4H-SiC, Ge_Si-V_C, 4H phase, S = 1/2 center at the Si h site and C k site, net charge +1 e, local symmetry close to Cs | HSE | spin population summed over all C atoms 0.29 electrons | spin population summed over all Ge atoms 0.14 electrons | spin population summed over all Si atoms 0.56 electrons